Computed values

a (10-11) grain boundary in Ru with O in hole 1 and O in hole 2 by DFT-r2SCAN → segregation energy per defect -2.00 eV, boundary energy -4.30 J/m², excess volume 1.23 Å
Cu Σ11(113) with S_Cu at the tight GB site (cell ×2) by PET-MAD (a learned potential) → segregation energy per defect 0.0428 eV, boundary energy 0.379 J/m², excess volume 0.824 Å
Ru grain boundary on (10-14) with its tightly packed Ru atom replaced by S by PET-MAD (a learned potential) → segregation energy per defect -1.37 eV, boundary energy 0.752 J/m², excess volume 0.494 Å
Mo Σ9(114) GB with interstitial S (site 1), interstitial C (site 3) and substitutional S (small-volume site) by PET-MAD (a learned potential) → segregation energy per defect -1.79 eV, excess volume 1.49 Å